r2SCAN+rVV10 run on Ni_3 supported on β-Si3N4 (10-10) with 4.5 NH2 per nm² and 4.5 NH per nm², energetically preferred 3D or upright adsorption geometry (remark: may include a change of the surface itself; an atom lies within the surface) finished: shortest Ni-Ni distance within the cluster = 2.17 Å, shortest distance to a surface N atom = 1.94 Å, net Bader charge on the cluster = -0.07 e, net Hirshfeld spin moment on the cluster = 2.1 μB, adhesion energy against the free cluster frozen in this shape (positive if bound) = 3.39 eV
G0W0@ωB97X-D3(BJ)//ωB97X-D3(BJ) run on gaseous InCl(NH2), name: amidochloroindium (remark: not checked against measurements) finished: binding energy of occupied level 13 (counted from the highest, with levels of like energy grouped) = 25.2 eV, binding energy of occupied level 14 (counted from the highest, with levels of like energy grouped) = 26.6 eV
optB88-vdW//rev-vdW-DF2 run on HCHO(ads) → CH2(ads) + O(ads) on Ru(0001) with 0.6 nm⁻² of preadsorbed para-cymene, 1.59 nm² cell, cymene: p-cymene (remark: the same calculation in rev-vdW-DF2 missed its lab check on clean surfaces' barriers) finished: activation barrier from the adsorbed reactant = 0.92 eV, reverse activation barrier from the separately adsorbed products = 1.94 eV
RPBE on r2SCAN geometries run on ZrB2 (space group P6/mmm, hexagonal), Pd_i migration (remark: not checked against measurements) finished: migration barrier (within the (001) plane) = 3.30 eV, upper bound on the migration barrier (in all three dimensions) = 3.37 eV, energy of the true interstitial above the lowest form, where it takes a host atom's site = 2.95 eV, migration barrier as a true interstitial, never resting on a host atom's site = 0.35 eV
r2SCAN on PBEsol geometries run on AlRu (space group Pm-3m, cubic), random substitution of aluminum by antimony, Al-site fraction 50%, overall site fraction 25.0/100 finished: rough share of the projected density of states at the Fermi level (on Ru) = 80 %, rough share of the projected density of states at the Fermi level (on Al) = 3 %, rough share of the projected density of states at the Fermi level (on Sb) = 16 %
PBEsol run on Sn-alloyed polar Pca2₁ Hf0.5Zr0.5O2 with Sn on 6.25% of cation sites, biaxially strained (-2%) (111) film, one Hf15Zr15Sn2O64 special quasi-random supercell, monodomain state, direction 1 the long axis and direction 3 the polar axis, with P measured from fluorite (remark: not checked against measurements) finished: piezoelectric constant e33 = -1.94 C/m², piezoelectric constant e31 = -1.39 C/m², piezoelectric constant e32 = -1.69 C/m², piezoelectric constant e15 = -0.18 C/m², piezoelectric constant e24 = 0.70 C/m²
HSE06 ΔSCF on r2SCAN+rVV10 geometries run on pristine (0001) facet of α-phase Al2O3, surface O atom (bonded to 3 Al, and to Al of the adsorbate; 0.1 Å below the adsorbate-free surface's top heavy atom; one of 3 alike) beside intact adsorbed Al(NMe2)3, surface concentration Γ = 0.73 nm⁻² (remark: its lab check passed, but had no case like this; partly dissociated, with a bond stretched by over 18%) finished: core-level O 1s binding energy (from the vacuum level of the adsorbate-free surface, calibrated to one measured line) = 535.99 eV, core-level O 1s binding-energy shift (relative to the substrate's own line) = 0.75 eV
r2SCAN with a full core hole run on amorphous oxide of Ga and Zn in the atomic ratio 1:5, mean spectrum of 8 random O atoms, pristine, quenched model 1, 1 eV broadening, energies calibrated against the measured ZnO peak (remark: not checked against measurements; a learned potential made the glass) finished: peak cross-section of the O K-edge absorption (the only peak) = 1.07 Mb
r2SCAN ΔSCF on HSE06 geometries run on Si(001)–SiO2 interface, Si atom (bonded to 4 Si at 2.33 to 2.35 Å; 2.6 Å from the defect's centre; 6.4 Å into the Si from the other interface) at interstitial H (charge -1; 8.9 Å into the Si from the interface) in a stack (remark: atoms' shifts narrowly missed their lab check; one small model of the interface; the frozen core made Si's shifts 12% too large in test molecules) finished: core-level Si 2p binding-energy shift (relative to the mean line inside the Si without the defect) = -0.56 eV
PBEsol run on layered hexagonal (held flat) GaN with Zn on 16.7% of the cation sites and Ti on 16.7% of the cation sites, clamped to the wurtzite phase's (0001) plane at -2% biaxial strain, one quasi-random Ga32Zn8Ti8N48 cell (remark: not checked against measurements) finished: energy relative to the wurtzite film = 489.4 meV per formula unit
r2SCAN on HSE06 geometries run on monoclinic ZrO2 (space group P21/c, monoclinic), silver dopant on a zirconium site (Ag_Zr), charge -2, spin 1/2, about C1 symmetry, nucleus: O with 2 Zr at 1.97 to 2.09 Å and 1 Ag at 2.08 Å, 2.08 Å from the atom with the most spin (remark: in a test radical the isotropic part was over 25% off the all-electron value) finished: isotropic ¹⁷O hyperfine coupling a = -56.1 MHz, axial ¹⁷O hyperfine coupling b (A∥ = a + 2b) = -18.0 MHz
CCSD(T)//ωB97X-D3(BJ) run on the gas-phase ligand exchange IrCl3 + SiH2Cl2 → IrHCl2 + SiHCl3 (remark: not checked against measurements; a large T1 diagnostic; strong spin-orbit coupling is left out) finished: reaction enthalpy at 298 K = -115.2 kJ/mol